First-principles data

(100) germanium with a 2×1 dimer reconstruction and every dimer atom singly Br-terminated, etch step (*Ge)2(*GeBr)GeBr + H2O(g) → (*Ge)2GeBr(OH) + *GeHBr (H2O breaking the Ge-Ge dimer bond), simulation cell of 1.28 nm²
functional: transition-state theory on rev-vdW-DF2//r²SCAN+rVV10
remark: r2SCAN+rVV10 missed its lab check on barriers
log10 of the reaction rate per free site in s⁻¹ from the gas phase at 1 Torr and 25 °C: -16.5
log10 of the reaction rate per free site in s⁻¹ from the gas phase at 1 Torr and 250 °C: -8.6
log10 of the reaction rate per free site in s⁻¹ from the gas phase at 1 Torr and 600 °C: -4.2
log10 of the rate constant in s⁻¹ for reaction from the adsorbed state at 25 °C: -13.2
log10 of the rate constant in s⁻¹ for reaction from the adsorbed state at 250 °C: -2.4
log10 of the rate constant in s⁻¹ for reaction from the adsorbed state at 600 °C: 3.4

amorphous SiO2 with 1.4 free OH per nm², ligand transfer O* + WOF4 → O-WOF3* + F*, which hands F to a top Si atom (originally bonded to 4 O), 1.45 nm² cell
functional: transition-state theory on r²SCAN+rVV10
remark: not checked against measurements; a higher saddle may lie on the way; one patch of a glass that a learned potential made; the site is in a strained three-membered ring; the surface is metastable, as it has a lower form
log10 of the reaction rate per free site (s⁻¹) from the gas at 1 Torr and 150 °C: 2.2
log10 of the reaction rate per free site (s⁻¹) from the gas at 1 Torr and 250 °C: 1.9
log10 of the reaction rate per free site (s⁻¹) from the gas at 1 Torr and 350 °C: 1.7
log10 of the rate constant (s⁻¹) from the adsorbed state at 150 °C: 2.7
log10 of the rate constant (s⁻¹) from the adsorbed state at 250 °C: 4.7
log10 of the rate constant (s⁻¹) from the adsorbed state at 350 °C: 6.0

β-Si3N4(10-10) with 4.5 NH2 and 4.5 NH per nm², etch step (*N)SiF3 + HF(g) → *NH + SiF4(g) (HF breaking the last Si-N back bond, with a neighbouring group of the surface as the proton's relay; once the site has reacted with 2 HF; the site also has a dative bond to *NH2), 1.32 nm² cell
functional: transition-state theory on r²SCAN+rVV10
remark: this method missed its lab check on barriers
log10 of the reaction rate per free site in s⁻¹ from the gas phase at 1 Torr and 250 °C: -0.4
log10 of the reaction rate per free site in s⁻¹ from the gas phase at 1 Torr and 600 °C: 2.0
log10 of the rate constant in s⁻¹ for reaction from the adsorbed state at 25 °C: -8.5
log10 of the rate constant in s⁻¹ for reaction from the adsorbed state at 250 °C: 1.9
log10 of the rate constant in s⁻¹ for reaction from the adsorbed state at 600 °C: 7.4

(110)-oriented silicon with H termination (1 H per surface Si), reaction Si-H* + Si2Cl6 → Si-Si(SiCl3)Cl2* + HCl (ligand exchange on a hydrogen-ended surface; SiCl3 = trichlorosilyl), in-plane supercell area of 1.25 nm²
functional: transition-state theory on r²SCAN+rVV10
remark: not checked against measurements
log10 of the reaction rate per free site (s⁻¹) from the gas phase at 1 Torr and 100 °C: -28.7
log10 of the reaction rate per free site (s⁻¹) from the gas phase at 1 Torr and 200 °C: -22.5
log10 of the reaction rate per free site (s⁻¹) from the gas phase at 1 Torr and 300 °C: -18.4
log10 of the reaction rate per free site (s⁻¹) from the gas phase at 1 Torr and 400 °C: -15.6
log10 of the rate constant (s⁻¹) for reaction from the adsorbed state at 100 °C: -20.8
log10 of the rate constant (s⁻¹) for reaction from the adsorbed state at 200 °C: -13.7